First-principles data

Crystal; Case; Method; Remark; Result
ordinary carbon-carbon bond near the boundary between SiO2 and the polar faces of the 4H polytype of SiC (model 4); 1.1 Å into the 4H-SiC from interface 1, the Si face, (0001), of 4H-SiC against SiO2, total charge +1, reaction: among the atoms of C-H-C, a step that breaks C-H and forms C-C and O-H; HSE06; "one path at one site in one model; a more direct path may be much lower; the products have a lower arrangement; not checked against measurements"; reverse activation energy 1.42 eV
Si dangling bond (backed by three N) near the interface of SiO2 on Si3N4; 2.0 Å into the amorphous Si3N4 from interface 1, total charge 0, reaction: Si-H → bare Si + H on a nearby anion; HISS; "one path at one site in one model; the products have a lower arrangement; not checked against measurements"; "reverse activation energy 1.61 eV; reaction energy ΔEr (EFS − EIS) 2.03 eV"
V_N near the Al2O3/Al0.25Ga0.75N(0001) interface; 4.0 Å into the Al0.25Ga0.75N from interface 1, the Ga face, (0001), of Al0.25Ga0.75N against Al2O3, total charge +2, reaction: H in the N vacancy → the vacancy + H on a nearby anion; HISS; "one path at one site in one model; the products have a lower arrangement; not checked against measurements"; "reverse activation energy 0.91 eV; reaction energy ΔEr (EFS − EIS) 1.69 eV"
bare monoclinic HfO2(-111); ligand transfer O* + SOCl2 → O-SOCl* + Cl*, which hands Cl to a top Hf atom (originally bonded to 6 O), 1.31 nm² cell; RPBE//r²SCAN+rVV10; "not checked against measurements; a higher saddle may lie on the way; the ligand ends on another atom; the saddle covers only a later part of the step; the saddle covers only part of the step"; reverse activation energy 1.43 eV